DFT results

formula; symmetry; theory; atomic volume [Å³/atom]
Ni9AuSn2; No. 123; SevenNet-l3i5 (machine-learned potential); 12.8